Computed values

| crystal | space group | case | functional | remark | total spin moment m_s of the cell [μB] | max. atomic spin moment m_s [μB] |
|---|---|---|---|---|---|---|
| geikielite (MgTiO3) | - | Cd(Ti), 7.14% Cd doping | r2SCAN+D3(BJ) | - | 2 | 0.352 |
| YSc2In3N6 | Pmm2, #25 | neutral v(In) (site 3 of 3), calculated in a cell of 24 atoms | N12 | doubtful: the moment doesn't fit the electron count, so bands are partly filled on this k-mesh | 0.847 | 0.124 |